Computed values

r2SCAN+rVV10 predicts that the clean m-HfO<sub>2</sub>(-111) surface with an adsorbed Cu_5 cluster (remark: this method missed its lab check; reactions weren't searched for, so a lower one may exist) has an energy of a form that breaks surface bonds, relative to the lowest intact form of -0.03 eV.
ωB97M-V//r2SCAN+rVV10 gives the reaction O-H* + Ru(EtCp)2 → O-Ru(EtCp)* + EtCpH (Ru(EtCp)2 = bis(ethylcyclopentadienyl)ruthenium) at a full inhibitor layer of benzotriazole (bound by benzotriazole + OH* → C6H4N3* + H2O; 2.1 per nm²) on amorphous SiO<sub>2</sub> surface with an OH density of 4.1 nm⁻² (supercell area of 1.45 nm²) (remark: not checked against measurements; one patch of a glass that a learned potential made; the slab has a lower form) a reaction energy (from the separated reactants to the adsorbed products) of 0.71 eV.
DFT (PBEsol) predicts that Co_5 cluster on monolayer WS<sub>2</sub> (not reacted with the substrate) (remark: the same calculation in r2SCAN+rVV10 missed its lab check; the flat form isn't level) has an energy of the heaped or upright form less the flat-lying form of -1.48 eV.
a collision-limit estimate on PBE0-D3(BJ) gives the gas-phase reaction MoO(OiPr)4 → MoO(OiPr)3 + OiPr (remark: not checked against measurements) a log10 of an upper bound on the high-pressure rate constant in s⁻¹ (200 °C) of -7.7, a log10 of an upper bound on the high-pressure rate constant in s⁻¹ (300 °C) of -2.6 and a log10 of an upper bound on the high-pressure rate constant in s⁻¹ (400 °C) of 0.9.
ωB97M-V/C-PCM//B3LYP-D4 predicts that the aqueous HO<sub>2</sub>⁻ etch step that breaks the Si-O bond of the SiO<sub>2</sub> model cluster Si(OSiH<sub>3</sub>)<sub>2</sub>(OH)-OSiH<sub>3</sub> but not the etchant's O-O bond (extra explicit waters: 3, etchant: 1 M, mechanism: associative) (remark: this method missed its lab check) has a Gibbs energy of the reactant complex relative to the separated reactants (25 °C) of -20.4 kJ/mol, a Gibbs energy of the first transition state relative to the separated reactants (Si-O forms, 25 °C) of 32.8 kJ/mol, a Gibbs energy of the intermediate relative to the separated reactants (adduct, 25 °C) of -5.3 kJ/mol, a Gibbs energy of the second transition state relative to the separated reactants (Si-O breaks, 25 °C) of 40.7 kJ/mol and a Gibbs energy of the product complex relative to the separated reactants (25 °C) of 1.3 kJ/mol.
RPBE//r2SCAN+rVV10 predicts that the reaction B(CH3)3(g) → B(CH3)2* + CH3* (dissociative adsorption; B(CH3)2 goes to the C atom and CH3 to the Si atom) at an atom of a step's edge and the lower terrace's nearest (bare Si and bare C) on otherwise H-covered 4H-SiC(000-1) with bilayer steps (2.62 nm² cell) (remark: not checked against measurements) has a reaction energy (from the separated reactants to the product) of -0.34 eV.
ωB97M-V without VV10//ωB97X-D3(BJ) predicts that gaseous Mo(CO)5(PMe3) (name: pentacarbonyl(trimethylphosphine)molybdenum) (remark: not checked against measurements) has a mean static electronic polarizability of 27.7 Å³.
r2SCAN-D4/SMD//B3LYP-D4 predicts that the aqueous cleavage of the Si-Cl bond of SiCl3-Cl by OH⁻ (3 further explicit waters, etchant at 1 mol/L, associative path) (remark: this method missed its lab check) has a Gibbs energy barrier at 25 °C (largest rise from the reactants or any minimum reached first) of 51.9 kJ/mol and a log10 of the Eyring rate per bond in s⁻¹ (25 °C, 1 mol/L of etchant) of 3.7.
r2SCAN+rVV10 predicts that the reaction Mg* + PEt3(g) → Mg(PEt3)* at a top Mg atom (originally bonded to 5 Cl) on MgCl<sub>2</sub>(10-14) slab (cell area 1.56 nm²) (remark: not checked against measurements) has a reaction energy of the ligand's uptake of -1.29 eV.
DLPNO-CCSD(T)/CBS//B3LYP-D4 plus ωB97M-V/SMD solvation with no outer waters gives the exchange reaction C<sub>2</sub>H<sub>5</sub>NO<sub>2</sub> + [Si(C<sub>2</sub>H<sub>4</sub>NO<sub>2</sub>)(OH)<sub>4</sub>]⁻ ⇌ H<sub>2</sub>O + [Si(C<sub>2</sub>H<sub>4</sub>NO<sub>2</sub>)<sub>2</sub>(OH)<sub>3</sub>]⁻ in aq. solution (ligand, in any protonation state: glycinate) (remark: not checked against measurements, and ωB97M-V/SMD's mean absolute error on binding constants is 8.1 log units) a log10 of the equilibrium constant at 25 °C of -4.3.
r2SCAN-D4//ωB97X-D3(BJ) gives the reactant complex of the gas-phase abstraction Al(CH3CH(CH3)O)(CH3)2 + OH → Al(CH3CH(CH2)O)(CH3)2 + H2O (doublet) (remark: not checked against measurements) an enthalpy at 298 K relative to the separated reactants of -232.0 kJ/mol.
rev-vdW-DF2 gives the reaction Mo(N(CH3)2)4* → Mo(CH3NCH2)(N(CH3)2)3* + H* on Mo(110) precovered with 4.6 NH per nm² (A = 1.75 nm²) a C-H distance in the transition state (breaking bond) of 1.51 Å, a magnitude of the transition state's imaginary frequency (rigid slab) of 1051 cm-1, a net Bader charge on the adsorbate in the transition state of -0.95 e and a zero-point correction to the forward barrier of -0.16 eV.
ωB97M-V//ωB97X-D3(BJ) predicts that gaseous ZrHCl (name: chlorohydridozirconium) has a ground-state spin multiplicity of 3.
RPBE on r2SCAN geometries gives an Si atom dissolved interstitially in amorphous Ti<sub>47</sub>N<sub>33</sub>O<sub>20</sub> (largest interstitial voids as initial sites, relaxed, arithmetic mean over sites) (remark: the same calculation in r2SCAN missed its lab check; a learned potential made the glass; single hops understate the barrier to diffusion) a barrier of the easiest single hop of 1.12 eV and a solution energy at the easiest hop's saddle (against bulk Si) of 2.47 eV.
transition-state theory on optB88-vdW//r2SCAN+rVV10 predicts that MoO2Cl2 adsorbed on OH/H-terminated Si(100)-(2×1) (one of each per dimer, all OH on the same side of the dimer row) (supercell area of 1.18 nm²) (remark: not checked against measurements) has a Arrhenius activation energy of molecular desorption (250 °C) of 0.87 eV, a log10 of the rate constant of molecular desorption in s⁻¹ (150 °C) of 7.7, a log10 of the rate constant of molecular desorption in s⁻¹ (250 °C) of 9.7, a log10 of the rate constant of molecular desorption in s⁻¹ (350 °C) of 11.0 and a log10 of the rate constant of molecular desorption in s⁻¹ (450 °C) of 12.0.
DFT (PBEsol) predicts that a W vacancy in bcc tungsten (remark: this method missed its lab check) has a change in formation energy at a hydrostatic volume change of -1.5% of -183 meV, a change in formation energy at a hydrostatic volume change of +1.5% of 163 meV, a change in formation energy at -2% biaxial strain in the (110) plane of -358 meV, a change in formation energy at +2% biaxial strain in the (110) plane of 185 meV, a change in formation energy at -1% strain under uniaxial stress along [100] of -61 meV and a change in formation energy at +1% strain under uniaxial stress along [100] of 43 meV.